Crystal; Symmetry; Case; Method; Result
Sr2Ni4InSb3; P-4m2; (100) surface, ending in SrNi2InSb over SrNi2Sb2 and, on the other side, ending in SrNi2Sb2 over SrNi2InSb; DFT-r2SCAN; "average surface energy of the two slab faces 0.86 J/m^2; mean surface stress (fxx + fyy)/2 (tension positive) 1.7 N/m"
tetragonal NiPd2Zn3 (100) surface; P4/mmm, no. 123; terminated by NiPd2 over 3 Zn and, on the other side, terminated by 3 Zn over NiPd2; DFT-r2SCAN; "average surface energy of the two slab faces 1.83 J/m^2; mean surface stress (fxx + fyy)/2 (tension positive) 1.0 N/m"
rhombohedral AlO6TiV2 (10-14) surface; R3, no. 146; terminated by O over 2 O; r²SCAN+U; "average surface energy of the two slab faces 1.61 J/m^2; filled surface-state level above Ev 0.26 eV; mean surface stress (fxx + fyy)/2 (tension positive) 1.9 N/m"
orthorhombic AsCu12S16Sb3 (100) surface; Amm2, no. 38; terminated by Cu2S2 over CuAsS2 and, on the other side, terminated by CuSbS2 over S, 2 Cu, S, CuSbS2 and S; DFT-r2SCAN; "average surface energy of the two slab faces 0.33 J/m^2; mean surface stress (fxx + fyy)/2 (tension positive) 0.6 N/m"
tetragonal Ga2PSb (101) surface; I-42d, no. 122; terminated by half a plane of Sb over Ga; DFT-r2SCAN; "average surface energy of the two slab faces 0.87 J/m^2; onset of empty surface states below the bulk CB edge 0.26 eV; mean surface stress (fxx + fyy)/2 (tension positive) 1.3 N/m"
Y3Pd3InAl2; Amm2; (131) surface, ending in Al over Pd and, on the other side, ending in 2 Pd over 2 Y; DFT-r2SCAN; "average surface energy of the two slab faces 1.22 J/m^2; mean surface stress (fxx + fyy)/2 (tension positive) 1.2 N/m"
orthorhombic Ge4La2NiRh (001) surface; Amm2, no. 38; terminated by half a plane of Ge over La and, on the other side, terminated by half a plane of Ge over Ge and La; DFT-r2SCAN; "average surface energy of the two slab faces 1.39 J/m^2; mean surface stress (fxx + fyy)/2 (tension positive) 0.2 N/m"
CaCrNiAs2; I-4m2; (101) surface, ending in As over Ni and, on the other side, ending in As over Cr; DFT-r2SCAN; "average surface energy of the two slab faces 0.91 J/m^2; mean surface stress (fxx + fyy)/2 (tension positive) 0.4 N/m"
tetragonal BaMnPr2S5 (101) surface; I4/mcm, no. 140; terminated by S over BaMn and, on the other side, terminated by Pr over S; DFT-r2SCAN; "average surface energy of the two slab faces 0.81 J/m^2; filled surface-state level above Ev 0.13 eV; mean surface stress (fxx + fyy)/2 (tension positive) 0.3 N/m"
monoclinic Ga2La3Ni4 (100) surface; C2/m, no. 12; terminated by La over Ni and, on the other side, terminated by Ni over La; DFT-r2SCAN; "average surface energy of the two slab faces 1.11 J/m^2; mean surface stress (fxx + fyy)/2 (tension positive) 0.6 N/m"
SrAgGa; P-6m2; (10-10) surface, ending in Ag over Ga and, on the other side, ending in Sr over Ga; DFT-r2SCAN; "average surface energy of the two slab faces 0.91 J/m^2; mean surface stress (fxx + fyy)/2 (tension positive) 0.4 N/m"
tetragonal In2LaPd4 (110) surface; I4/mmm, no. 139; terminated by Pd over 2 In and, on the other side, terminated by LaPd2 over Pd; DFT-r2SCAN; "average surface energy of the two slab faces 1.11 J/m^2; mean surface stress (fxx + fyy)/2 (tension positive) 1.7 N/m"
cubic Ni16Si7V6 (100) surface; Fm-3m, no. 225; terminated by 4 Si over V and, on the other side, terminated by V over 4 Ni; DFT-r2SCAN; "average surface energy of the two slab faces 2.52 J/m^2; mean surface stress (fxx + fyy)/2 (tension positive) 1.3 N/m"
AlC3Nb4 MAX phase (10-11) surface; -; terminated by Al (out of NbAl) over Nb (out of NbAl), Nb, C (out of NbC) and Nb and, on the other side, terminated by Nb (out of NbC) over Al (out of NbAl), C, Nb (out of NbAl) and Nb; DFT-r2SCAN; "average surface energy of the two slab faces 2.65 J/m^2; mean surface stress (fxx + fyy)/2 (tension positive) 1.6 N/m"
tetragonal Co4Fe3Ge (101) surface; P4/mmm, no. 123; terminated by half a plane of Co over FeGe and, on the other side, terminated by half a plane of Co over 2 Fe; DFT-r2SCAN; "average surface energy of the two slab faces 2.59 J/m^2; mean surface stress (fxx + fyy)/2 (tension positive) 2.1 N/m"
CsCuUSe3; Cmcm; (001) surface, ending in Se over U and, on the other side, ending in CsCuSe over Se; r²SCAN+rVV10; "average surface energy of the two slab faces 0.60 J/m^2; mean surface stress (fxx + fyy)/2 (tension positive) 0.0 N/m"